trimethylindium on a clean niobium (110) surface, coverage 0.81 per nm², intact by rev-vdW-DF2 (remark: at best metastable, as a reacted form is lower in r2SCAN+rVV10) -> shortest bond from adsorbate In to surface Nb 2.89 Å